1. wurtzite CdSe (space group #186), Mn_Cd, 1 out of 18: r2SCAN lattice parameter a 4.330 angstrom, unit-cell parameter c 7.061 angstrom, average of the 4 shortest interatomic distances from the doping site 2.553 angstrom, atomic volume change ΔΩ/Ω0 -0.706 %
2. Ti2Al3 (space group I4/mmm): EAM (force field) (remark: doubtful: it relaxed to a cell whose proportions differ from the given one's by over 8%) C44 78.24 GPa, ν_VRH 0.315